Formula & System & Theory & Remark & Result \\
\hline
elementary step AlI3* → AlI2* + I* on the Al/Ni-terminated NiAl(110) surface precovered by 3.0 Me-amd nm⁻² & 1.64 nm² cell, Me-amd: N,N'-dimethylacetamidinate & harmonic transition-state theory on rev-vdW-DF2 & this method missed its lab check on clean surfaces' barriers; a pose with a barely broken bond is lower; an adsorbed state may be short-lived; it may split as it lands; no saddle, as the path falls straight to the products; may be too fast, as any rise to the separated fragments isn't counted & log10 of the forward rate constant in s⁻¹ at 200 °C 9.7; log10 of the forward rate constant in s⁻¹ at 300 °C 10.0; log10 of the forward rate constant in s⁻¹ at 400 °C 10.2 \\
reaction Ir(C2H4)2(Cp)* → Ir(C2H4)(Cp)* + C2H4* on Si-terminated IrSi(011) (axes b < a < c) & - & harmonic transition-state theory on RPBE//rev-vdW-DF2 & the saddle has no imaginary mode on a rigid slab; the reactant is unbound in this method, so this means little & log10 of the forward rate constant in s⁻¹ at 200 °C 11.3; log10 of the forward rate constant in s⁻¹ at 300 °C 12.1; log10 of the forward rate constant in s⁻¹ at 400 °C 12.6 \\
reaction CHCHCHCHCC* + O* → CCHCHCHCC* + OH* on the Rh(100) surface & - & harmonic transition-state theory on optB88-vdW//rev-vdW-DF2 & the same calculation in rev-vdW-DF2 missed its lab check on barriers & common logarithm of the rate constant of the forward reaction in s⁻¹ per site, at 200 °C and unit coverages 3.7; common logarithm of the rate constant of the forward reaction in s⁻¹ per site, at 300 °C and unit coverages 5.2; common logarithm of the rate constant of the forward reaction in s⁻¹ per site, at 400 °C and unit coverages 6.3; base-10 logarithm of the per-site reverse rate constant in s⁻¹ at 300 °C and unit coverages 3.4 \\
the reaction cyclo[CCCH2CH2CCCHCH]* → cyclo[CCCH2CHCCCHCH]* + H* on Ir(100) & - & harmonic transition-state theory on rev-vdW-DF2 & this method missed its lab check on barriers & log10 of the forward rate constant in s⁻¹ at 200 °C 4.6; log10 of the forward rate constant in s⁻¹ at 300 °C 6.1; log10 of the forward rate constant in s⁻¹ at 400 °C 7.1; base-10 logarithm of the per-site reverse rate constant in s⁻¹ at 300 °C and unit coverages 4.3 \\
the reaction H2O* + Cl* → HCl* + OH* on Ni/Si-terminated NiSi(010) (axes b < a < c) & - & harmonic transition-state theory on r2SCAN+rVV10//rev-vdW-DF2 & the same calculation in rev-vdW-DF2 missed its lab check on barriers & common logarithm of the rate constant of the forward reaction in s⁻¹ per site, at 200 °C and unit coverages 8.6; common logarithm of the rate constant of the forward reaction in s⁻¹ per site, at 300 °C and unit coverages 9.3; common logarithm of the rate constant of the forward reaction in s⁻¹ per site, at 400 °C and unit coverages 9.8; base-10 logarithm of the per-site reverse rate constant in s⁻¹ at 300 °C and unit coverages 12.3 \\
the reaction SiBrCl* → SiCl* + Br* on Si-terminated ZrSi2(021) (axes c < a < b) & - & harmonic transition-state theory on r2SCAN+rVV10//rev-vdW-DF2 & the same calculation in rev-vdW-DF2 missed its lab check on barriers & log10 of the forward rate constant in s⁻¹ at 200 °C 8.7; log10 of the forward rate constant in s⁻¹ at 300 °C 9.4; log10 of the forward rate constant in s⁻¹ at 400 °C 9.9; base-10 logarithm of the per-site reverse rate constant in s⁻¹ at 300 °C and unit coverages 0.8 \\
reaction Si3H8* → SiH3SiH2* + SiH3* on Co/Si-terminated CoSi(100) precovered with 4.3 PF3 per nm² & in-plane cell area 1.17 nm² & harmonic transition-state theory on r2SCAN+rVV10//rev-vdW-DF2 & the same calculation in rev-vdW-DF2 missed its lab check on clean surfaces' barriers; only an estimate, as no saddle converged; the slab's lower magnetic state isn't used & log10 of the forward rate constant in s⁻¹ at 200 °C -2.1; log10 of the forward rate constant in s⁻¹ at 300 °C 0.5; log10 of the forward rate constant in s⁻¹ at 400 °C 2.3; base-10 logarithm of the per-site reverse rate constant in s⁻¹ at 300 °C and unit coverages -6.2; log10(reaction probability per collision from the gas) at 300 °C, site blocking by the layer ignored -5.6 \\
the reaction SiH3CH3* → CH3* + SiH3* on Si-terminated tetragonal MoSi2(112) precovered with 16.9 Si per nm² & 1.24 nm² cell & harmonic transition-state theory on rev-vdW-DF2 & this method missed its lab check on clean surfaces' barriers; the surface itself rearranges; the layer rearranges into a lower form than its reference; the layer has a lower arrangement that the search missed; counts from the reactant's rearranged layer; the top may be too high, as its layer is in a higher form than the reactant's & log10 of the forward rate constant in s⁻¹ at 200 °C -3.8; log10 of the forward rate constant in s⁻¹ at 300 °C -1.1; log10 of the forward rate constant in s⁻¹ at 400 °C 0.7 \\
dissociation of adsorbed SiH2I2 into SiH2I* and I* on the Ru/Si-terminated (110) surface of CsCl-type RuSi at an O precoverage of 12.3 nm⁻² & in-plane cell area 0.97 nm² & harmonic transition-state theory on rev-vdW-DF2 & this method missed its lab check on clean surfaces' barriers; the surface itself rearranges; the layer rearranges into a lower form than its reference; it may split as it lands; the layer has a lower arrangement that the search missed; counts from the reactant's rearranged layer; the search may have missed a lower arrangement of the layer; may include a further rebuilding of the surface & log10 of the forward rate constant in s⁻¹ at 200 °C -2.1; log10 of the forward rate constant in s⁻¹ at 300 °C 0.5; log10 of the forward rate constant in s⁻¹ at 400 °C 2.4 \\
reaction AlH3(N(CH3)3)* → AlH3* + N(CH3)3* on Al/Co-terminated CoAl(110) precovered with 3.3 CH2CHCH2 per nm² & in-plane cell area 0.91 nm² & harmonic transition-state theory on optB88-vdW//rev-vdW-DF2 & the same calculation in rev-vdW-DF2 missed its lab check on clean surfaces' barriers; only an estimate, as no saddle converged; may be too fast, as any rise to the separated fragments isn't counted & log10 of the forward rate constant in s⁻¹ at 200 °C 9.4; log10 of the forward rate constant in s⁻¹ at 300 °C 10.1; log10 of the forward rate constant in s⁻¹ at 400 °C 10.7; log10(reaction probability per collision from the gas) at 300 °C, site blocking by the layer ignored 0.0 \\
AlH(CH3)2* dissociation to Al(CH3)2* + H* on the (110) face of Al-terminated Al3Ti carrying 3.6 N(CH3)2 per nm² & in-plane cell area 1.4 nm² & harmonic transition-state theory on rev-vdW-DF2 & this method missed its lab check on clean surfaces' barriers; the layer rearranges into a higher form than its reference, and a lower one may exist; an adsorbed state may be short-lived; it may split as it lands; only an estimate, as no saddle converged & log10 of the forward rate constant in s⁻¹ at 200 °C 12.2; log10 of the forward rate constant in s⁻¹ at 300 °C 12.2; log10 of the forward rate constant in s⁻¹ at 400 °C 12.2 \\
the reaction Ru(chd)(CO)3* + O* → Ru(chd)(CO)2* + CO2* on Ru(10-15) precovered with 5.9 O per nm² & 1.69 nm² cell, chd: 1,3-cyclohexadiene & harmonic transition-state theory on rev-vdW-DF2 & this method missed its lab check on clean surfaces' barriers; a ligand is bound by another atom than usual; the layer rearranges into a higher form than its reference, and a lower one may exist; an adsorbed state may be short-lived; the barrier may be far too high, as the path may not begin at the reactant's lowest pose; the search may have missed a lower arrangement of the layer; may be too fast, as any rise to the separated fragments isn't counted & common logarithm of the rate constant of the forward reaction in s⁻¹ per site, at 200 °C and unit coverages -2.8; common logarithm of the rate constant of the forward reaction in s⁻¹ per site, at 300 °C and unit coverages 0.1; common logarithm of the rate constant of the forward reaction in s⁻¹ per site, at 400 °C and unit coverages 2.0 \\
step ZrBr2* + H* -> ZrBr* + HBr* over Al-terminated D0₂₃ ZrAl3(110) & - & harmonic transition-state theory on r2SCAN+rVV10//rev-vdW-DF2 & the same calculation in rev-vdW-DF2 missed its lab check on barriers & common logarithm of the rate constant of the forward reaction in s⁻¹ per site, at 200 °C and unit coverages -10.0; common logarithm of the rate constant of the forward reaction in s⁻¹ per site, at 300 °C and unit coverages -5.9; common logarithm of the rate constant of the forward reaction in s⁻¹ per site, at 400 °C and unit coverages -3.0; base-10 logarithm of the per-site reverse rate constant in s⁻¹ at 300 °C and unit coverages 12.3 \\
the reaction MoOF4* → MoF4* + O* on Mo(110) precovered with 10.7 H per nm² & 1.12 nm² cell & harmonic transition-state theory on RPBE//rev-vdW-DF2 & may be too fast, as any rise to the separated fragments isn't counted & log10 of the forward rate constant in s⁻¹ at 200 °C 9.8; log10 of the forward rate constant in s⁻¹ at 300 °C 10.4; log10 of the forward rate constant in s⁻¹ at 400 °C 10.8; log10(reaction probability per collision from the gas) at 300 °C, site blocking by the layer ignored 0.0 \\
decomposition of adsorbed SiCl2N(CH3)2 to adsorbed N(CH3)2 and adsorbed SiCl2 on Co/Si-terminated CoSi2(110) & - & harmonic transition-state theory on RPBE//rev-vdW-DF2 & - & log10 of the forward rate constant in s⁻¹ at 200 °C 5.9; log10 of the forward rate constant in s⁻¹ at 300 °C 7.2; log10 of the forward rate constant in s⁻¹ at 400 °C 8.1; base-10 logarithm of the per-site reverse rate constant in s⁻¹ at 300 °C and unit coverages 6.0 \\
the reaction CH3CH2CH2* → CH3CHCH2* + H* on Si/Ti-terminated C54-TiSi2(131) (axes a < b < c) & - & harmonic transition-state theory on optB88-vdW//rev-vdW-DF2 & the same calculation in rev-vdW-DF2 missed its lab check on barriers & log10 of the forward rate constant in s⁻¹ at 200 °C 8.4; log10 of the forward rate constant in s⁻¹ at 300 °C 9.4; log10 of the forward rate constant in s⁻¹ at 400 °C 10.2; base-10 logarithm of the per-site reverse rate constant in s⁻¹ at 300 °C and unit coverages 10.5 \\